Computed values

1. CsLiTiF6 (P312), (11-20) surface, 5.3 Å film: PBEsol surface formation energy 0.2 J/m^2
2. ordered LaP0.2As0.8(100) (Immm, No. 71), d_slab = 6.5 Å: r2SCAN surface formation energy 1.3 J/m^2
3. NbAu4(100) (I4/m, No. 87), d_slab = 9.6 Å: PET-OMat-S (machine-learned potential) surface formation energy 1.5 J/m^2
4. ScBN2(11-20) (P3m1, No. 156), d_slab = 6.1 Å: vdW-DF-cx (remark: doubtful: it includes the strain energy of another functional's geometry) surface formation energy -0.4 J/m^2
5. BaCaAg2Zn2(11-20) (P-3m1, No. 164), d_slab = 9.3 Å: r²SCAN+SOC surface formation energy 0.7 J/m^2
6. Al5P2Sb3 (Imm2), (100) surface, 6.2 Å film: PBEsol surface formation energy 0.7 J/m^2
7. Pd13Sn2 (P-1), (010) surface, 11.9 Å film: PET-OMat-S (machine-learned potential) surface formation energy 1.4 J/m^2
8. ordered PdIn0.5Ga0.5(110) (P4/mmm, No. 123), d_slab = 8.7 Å: PBEsol surface formation energy 1.0 J/m^2